Calculated properties

DFT-HSE06 predicts that ordered Zr0.5Ti1.5C in P-3m1 has a DOS within ~0.4 eV of EF of 0.542 states/eV per atom.
SCAN+rVV10 predicts that Sn substituting for Ge (8-fold site) in CaZn4Ge3 in P4/mmm (1 in 12) has a DOS within ~0.4 eV of EF of 0.197 states/eV per atom.
DFT-r2SCAN gives Pd incorporated on the Nb sublattice (Pd_{Nb}) in Nb2AlC MAX phase (1-in-16 replacement) a DOS within ~0.4 eV of EF of 0.371 states/eV per atom.
vdW-DF-cx gives W incorporated on the In sublattice (W_{In}) (site 1 of 2) in In3Te4 in R-3m (1-in-12 replacement) a DOS within ~0.4 eV of EF of 0.425 states/eV per atom.
DFT-PBEsol predicts that SnGe2Si4C3 in Cm has a DOS within ~0.4 eV of EF of 0.160 states/eV per atom.
DFT-PBEsol gives Mo incorporated on the Fe sublattice (Mo_{Fe}) in ScFeC2 in P4/nmm (1-in-8 replacement) a DOS within ~0.4 eV of EF of 0.534 states/eV per atom, an electron spin polarization in an energy window around EF of -18.79 %, a net spin magnetic moment per cell of 3.325 μB and a largest local spin magnetic moment μ_spin of 0.642 μB.
DFT-r2SCAN predicts that V6MoAl in Pm-3 has a DOS within ~0.4 eV of EF of 1.000 states/eV per atom.
HSE03 predicts that the neutral Te vacancy (V_{Te}) in Th3P4-type La3Te4 (28-atom supercell) has a DOS within ~0.4 eV of EF of 0.623 states/eV per atom.
DFT-r2SCAN gives Pd incorporated on the Pt sublattice (Pd_{Pt}) in SrPt2Cd4 in P4_2/mnm (1-in-8 replacement) a DOS within ~0.4 eV of EF of 0.351 states/eV per atom.
DFT-r2SCAN gives Cd substituting for Ga in Zr2GaC in R-3m (25% Cd) a DOS within ~0.4 eV of EF of 0.389 states/eV per atom.
BEEF-vdW predicts that Ba2AgAuPb12 in I4/mmm has a DOS within ~0.4 eV of EF of 0.404 states/eV per atom.
DFT-r2SCAN gives the neutral Sn vacancy (V_{Sn}) in La6NiSn2 in P31m (27-atom supercell) (remark: doubtful: the cells may differ in a second way, such as a distortion that only some of them made, so their differences needn't come from the stated change) a DOS within ~0.4 eV of EF of 1.053 states/eV per atom.
BEEF-vdW predicts that SrMg2Au4Al in R-3m has a DOS within ~0.4 eV of EF of 0.362 states/eV per atom.
r²SCAN+SOC predicts that the neutral N interstitial (N_{i}) in Sr2Au3CuGa4 in C222 (30-atom supercell) has a DOS within ~0.4 eV of EF of 0.379 states/eV per atom.
DFT-PBEsol predicts that Au incorporated on the Li sublattice (Au_{Li}) (next to 4 Li and 4 Ni) in Li2NiIn in F-43m (1-in-16 replacement) has a DOS within ~0.4 eV of EF of 0.448 states/eV per atom.
rMS-RPBEl predicts that BaCuAs in P6_3/mmc has a DOS within ~0.4 eV of EF of 0.152 states/eV per atom.
DFT-HSE06 gives Mo incorporated on the Cu sublattice (Mo_{Cu}) in L11 PtCu in R-3m (1-in-16 replacement) a DOS within ~0.4 eV of EF of 0.415 states/eV per atom.
DFT-HSE06 predicts that HfCrAl4 in Pmma has a DOS within ~0.4 eV of EF of 0.330 states/eV per atom, an electron spin polarization in an energy window around EF of -31.64 % and a largest local spin magnetic moment μ_spin of 2.525 μB.
DFT-r2SCAN predicts that Si incorporated on the Al sublattice (Si_{Al}) in manganese aluminum in Pm-3m (1-in-16 replacement) has a DOS within ~0.4 eV of EF of 0.532 states/eV per atom, an electron spin polarization in an energy window around EF of -39.76 %, a net spin magnetic moment per cell of 51.27 μB and a largest local spin magnetic moment μ_spin of 3.344 μB.
optPBE-vdW gives Hf2Co3Ge in P63/mmc a DOS within ~0.4 eV of EF of 0.875 states/eV per atom.
MS-PBEl predicts that a neutral In interstitial (In_{i}) in ZrPdIn5 in P4/mmm (28-atom supercell) has a DOS within ~0.4 eV of EF of 0.477 states/eV per atom.
DFT-PBEsol gives the neutral Au vacancy (V_{Au}) (site 2 of 4) in Ba2Au5Ge3 in P-4m2 (30-atom supercell) a DOS within ~0.4 eV of EF of 0.365 states/eV per atom.
OFR2 gives a neutral Au-on-Pt antisite defect (Au_{Pt}) (next to 8 Pd and 4 Pt) in Pt3Pd4Au in C2/m (32-atom supercell) a DOS within ~0.4 eV of EF of 1.476 states/eV per atom.
rev-vdW-DF2 gives Sc4SbS2 in Cmcm a DOS within ~0.4 eV of EF of 0.618 states/eV per atom.
DFT-r2SCAN gives Ba3Cu6Si2Ge in C2/m a DOS within ~0.4 eV of EF of 0.390 states/eV per atom and a mixing energy relative to BaCu2Si and BaCu2Ge in the R-3m structure of 0.649 meV per atom.
SG4 gives a neutral Sn interstitial in ZrTaSn2S8 in P2/m (24-atom cell) a DOS within ~0.4 eV of EF of 0.292 states/eV per atom.
BEEF-vdW gives Sc4Ge2N in I4/mmm a DOS within ~0.4 eV of EF of 0.677 states/eV per atom.
DFT-PBEsol gives the neutral Nb vacancy (V_{Nb}) in Nb2Ni3Si in P6_3/mmc (36-atom supercell) a DOS within ~0.4 eV of EF of 1.096 states/eV per atom.
r²SCAN+SOC gives the neutral N vacancy (V_{N}) in Ti5Mo3C2N2 in C2 (36-atom supercell) a DOS within ~0.4 eV of EF of 0.622 states/eV per atom.
DFT-r2SCAN predicts that As incorporated on the Ge sublattice (As_{Ge}) in Y4Ge2N in I4/mmm (1-in-10 replacement) has a DOS within ~0.4 eV of EF of 0.599 states/eV per atom.
N12 gives Mg incorporated on the Cu sublattice (Mg_{Cu}) (next to 3 Ag and 9 Cu) in Co2AgCu in P3m1 (x_Mg = 11.1%) a DOS within ~0.4 eV of EF of 0.796 states/eV per atom, an electron spin polarization in an energy window around EF of -57.14 %, a net spin magnetic moment per cell of 27.61 μB and a largest local spin magnetic moment μ_spin of 1.608 μB.
mBEEF gives Ca3Zn2As4 in C2/m a DOS within ~0.4 eV of EF of 0.101 states/eV per atom.